DFT results

We ran r²SCAN on ThNiP [P213] and found that its net magnetic moment is 0.0 μB per atom.
We ran r²SCAN on LiScZr2O6 [Pmn21] and found that its net magnetic moment is 0.0 μB per atom.
We ran r²SCAN on NaTmF4 [Cmcm] (remark: 4f moments left out) and found that its net magnetic moment is 0.0 μB per atom.
We ran r²SCAN on Ni2ZnB [Cmcm] and found that its net magnetic moment is 0.0 μB per atom.
When Bi4SnTe7 [P-3m1] is calculated with vdW-DF-cx, the net magnetic moment is 0.0 μB per atom.
We ran r2SCAN+rVV10 on Hg3Br5Cl [Cmc21] and found that its net magnetic moment is 0.0 μB per atom.
When InC2O4Br3 [C2/m] is calculated with r2SCAN+rVV10, the net magnetic moment is 0.0 μB per atom.
When Y3BeB5 [P-62m] is calculated with r²SCAN, the net magnetic moment is 0.0 μB per atom.
We ran r2SCANh on ZnAl2S4 [R-3m] and found that its net magnetic moment is 0.0 μB per atom.
We ran r2SCANh on Ga3O3N [R-3m] and found that its net magnetic moment is 0.0 μB per atom.
When HfMoI2Br5 [Pc] is calculated with r2SCAN+U+rVV10, the net magnetic moment is 0.0 μB per atom.
When HfNbIr2Si2 [P21/m] is calculated with r²SCAN, the net magnetic moment is 0.0 μB per atom.
When SrCrO3 [P4/mmm] is calculated with r2SCAN+U, the net magnetic moment is 0.0 μB per atom.
When LaFeNi4 [P6222] is calculated with r²SCAN, the net magnetic moment is 0.7 μB per atom.
When double perovskite Ba2NiMoO6 is calculated with HSE, the net magnetic moment is 0.0 μB per atom.
When reidite (ZrSiO4) [I41/a] is calculated with PBE0, the net magnetic moment is 0.0 μB per atom.
We ran r²SCAN on minrecordite (CaZn(CO3)2) and found that its net magnetic moment is 0.0 μB per atom.
When Tl2Fe2Mo2O13 [P312] is calculated with r²SCAN, the net magnetic moment is 0.0 μB per atom.
When Na2Li3Mn3O8 [P-4] is calculated with r2SCAN+U (remark: the magnetic order is undecided), the net magnetic moment is 0.1 μB per atom.
When Sm4N2S3 [C2/m] is calculated with r2SCAN+rVV10 (remark: 4f moments left out), the net magnetic moment is 0.0 μB per atom.
We ran GGA-PBE on V2SiO7 [C2] and found that its net magnetic moment is 0.0 μB per atom.
We ran GGA-PBE on SnPSe3 [P21/c] and found that its net magnetic moment is 0.0 μB per atom.
We ran r2SCAN+rVV10 on Na2Cu2TiS4 [P42/mcm] and found that its net magnetic moment is 0.0 μB per atom.
When CrOF3 [Cm] is calculated with r2SCAN+U, the net magnetic moment is 0.2 μB per atom.
When NaMgRu2P2 [P4mm] is calculated with r²SCAN, the net magnetic moment is 0.0 μB per atom.
When CuCo2O4H [R-3m] is calculated with r2SCAN+rVV10, the net magnetic moment is 0.0 μB per atom.
We ran r²SCAN on TmMg3TlPb3 [R-3m] (remark: 4f moments left out) and found that its net magnetic moment is 0.0 μB per atom.
When Li2Ni5Si3 [R-3m] is calculated with r²SCAN, the net magnetic moment is 0.0 μB per atom.
When RbBi2 [P63/mmc] is calculated with GGA-PBE, the net magnetic moment is 0.0 μB per atom.
When NaCdIn2Sn [P4/nmm] is calculated with r²SCAN, the net magnetic moment is 0.0 μB per atom.
We ran r²SCAN on YbBe2As2 [P-3m1] and found that its net magnetic moment is 0.0 μB per atom.
We ran r2SCAN+U on LiFeF4 [P2/c] and found that its net magnetic moment is 0.0 μB per atom.